At the HSE06 on r2SCAN+rVV10 geometries level, wurtzite AlN with Y on 25% of the cation sites, with the dopants filling adjacent basal planes in turn (stress-free, Al36Y12N48 cell, lowest unconstrained path found for polarization reversal in 48 formula units) (remark: not checked against measurements) shows a ΔEsw (switching barrier) of 35.0 meV per formula unit.
At the r2SCAN level, an O atom (neighbours Ga at 1.80 Å (which has 4 O), Ga at 1.80 Å (4 O); 2.68 Å from the defect) at an O vacancy with one H 3.2 Å away (charge -1; as H on metal; the missing O was bonded to 3 Ga; the metals nearest to the vacant site are Ga at 1.6 Å, In at 1.8 Å, Ga at 2.1 Å, Ga at 3.1 Å and Ga at 3.4 Å) in amorphous In-Ga oxide (In:Ga = 1:5) (remark: not checked against measurements; a learned potential made the glass; metals trap two of the electrons, and in HSE06 such forms are almost never as stable as charge +1; without the cell's charged background, about 0.2 eV higher per unit of positive charge; with the core hole its sign may differ) shows an initial-state chemical shift of the O 1s binding energy from its mean in the defect-free film of -0.86 eV and an initial-state ΔBE(O 1s) vs. the same atom without the defect of -1.37 eV.
At the PBE0-D3(BJ)//ωB97X-D3(BJ) level, the protolysis reaction ReF₆(g) + HN(CH₃)₂(g) → Re(N(CH₃)₂)F₅(g) + HF(g) (remark: the same calculation in ωB97M-V missed its lab check on activation energies; strong spin-orbit coupling is left out) shows a doublet TS enthalpy relative to isolated reactants (T = 298 K) of 26.9 kJ mol⁻¹.
According to HSE06 on r2SCAN geometries, an O atom (bonded to 4 In; 3.32 Å from the defect) at interstitial H (charge -1; as a hydroxyl; nearest metals In at 2.7 Å, In at 2.8 Å, In at 2.8 Å, In at 3.0 Å and In at 3.0 Å) in amorphous In-Ga-Zn oxide (In:Ga:Zn = 10:1:1) (remark: such values missed their lab check; a learned potential made the glass; metals trap two of the electrons, and in HSE06 such forms are almost never as stable as charge +1; includes a lasting rearrangement of the glass) has a ¹⁷O C_Q of 2.92 MHz.
According to optB88-vdW//rev-vdW-DF2, the reaction NiCl2* → NiCl* + Cl* on Ni/Si-terminated NiSi(111) precovered with 6.9 Cl per nm² (1.16 nm² cell) (remark: the same calculation in rev-vdW-DF2 missed its lab check on clean surfaces' barriers; the layer rearranges into a higher form than its reference, and a lower one may exist; the saddle has no imaginary mode on a rigid slab) has a transition-state energy relative to the adsorbed reactant of 0.52 eV and a reverse activation energy relative to the separately adsorbed products of 1.03 eV.
According to rev-vdW-DF2 + harmonic transition-state theory, inward diffusion of Cl at the Al/Ni-terminated NiAl(110) surface (1.4 Cl atoms/nm², from its most stable site on the surface to that 2.15 to 4.3 Å deep) (remark: not checked against measurements; the saddle leads to a state with a displaced host atom) has a common logarithm of the first-order rate constant (s⁻¹) at 200 °C of -59.0, a common logarithm of the first-order rate constant (s⁻¹) at 300 °C of -46.6 and a common logarithm of the first-order rate constant (s⁻¹) at 400 °C of -37.9.
According to optB88-vdW//rev-vdW-DF2, Rh(EtCp)(cod) adsorbed on Rh(211) precovered with 11.2 H per nm² (1.78 nm² cell, cod: 1,5-cyclooctadiene) (remark: the same calculation in rev-vdW-DF2 missed its lab check on clean surfaces; an adsorbate's ring lies on the surface, and has nearly left its metal; an adsorbed state may be short-lived) has a change in adsorbate binding energy from the clean surface (positive = weakened, negative = strengthened) of 0.90 eV.
According to rev-vdW-DF2, an ordered monolayer of the phosphonic acid C11H23O3P (R-PO(OH)2 → RPO3H* + ½ H2, R = undec-10-enyl) on bare Pt(111) (4.28 molecules per nm², 2 per cell) (remark: this kind of calculation missed its lab check; such changes were mostly too negative) has a work function difference (coated minus uncoated) of -1.90 eV.